Calculations on a Ta atom (bonded to 5 Cl, and to Ge of the surface) of intact adsorbed TaCl5 on clean Ge(100)-p(2×2) surface with asymmetric dimers (coverage 0.78 per nm²) with PBEsol ΔSCF on r²SCAN+rVV10 geometries (remark: not checked against measurements; less sure, as electrons probably drifted into a level that the hole pulls down; less sure for a transition metal in a compound) yield a XPS chemical shift of Ta 4f7/2 vs. Ta bonded to 5 Cl in TaCl$_{5}$(g) of -3.14 eV. With r²SCAN ΔSCF on r²SCAN+rVV10 geometries, we obtain for a surface Ta atom (bonded to 3 N and H, and to C of the adsorbate; level with the adsorbate-free surface's top heavy atom; one of 2 alike) beside reacted SiMe3Cl (split into C2H6Si (on Ta), CH3 (on Ta) and Cl (on Ta)) on bare θ-TaN(0001), ending in Ta (coverage 1.12 per nm²) (remark: its lab check passed, but had no case like this; the surface is metastable, as it has a lower form; other products may be lower) a Ta 4f7/2 core-level shift with respect to the substrate line of -0.82 eV, an initial-state component of the Ta 4f7/2 binding energy shift with respect to the substrate line of -0.41 eV and a Ta 4f7/2 final-state shift vs. the substrate line of -0.41 eV.